hydroxylated β-Ga2O3(010) with a terminal-OH coverage of 5.8 per nm² and a bridging-OH coverage of 5.8 per nm², reaction O-H* + Ti(NMe2)4 → O-Ti(NMe2)3* + HNMe2 (first ligand exchange), 1.37 nm² cell; ωB97M-V//r2SCAN+rVV10 (remark: not checked against measurements); E_ads of the unreacted molecule (negative = bound): -1.11 eV; reaction energy ΔE, separated reactants → separated products: -1.42 eV; reaction energy at the most stable site found, from separated reactants to separated products: -1.71 eV; E_rxn with the gaseous product still adsorbed, relative to the separated reactants: -1.81 eV; energy needed to release the adsorbed product into the gas phase: 0.40 eV
surface reaction SiH3Cl* → SiH3* + Cl* on silicon-terminated Mo3Si(110) precovered with 3.7 PF3/nm², 1.35 nm² cell; harmonic transition-state theory on optB88-vdW//rev-vdW-DF2 (remark: the same calculation in rev-vdW-DF2 missed its lab check on clean surfaces' barriers; the layer rearranges into a higher form than its reference, and a lower one may exist); log10 of the forward rate constant in s⁻¹ at 200 °C: 8.2; log10 of the forward rate constant in s⁻¹ at 300 °C: 8.9; log10 of the forward rate constant in s⁻¹ at 400 °C: 9.5; log10 of the reverse rate constant in s⁻¹ at 300 °C, per site at unit coverages: 8.3; log₁₀ of the reaction probability per gas-surface collision at 300 °C, without blocking by the layer: -1.4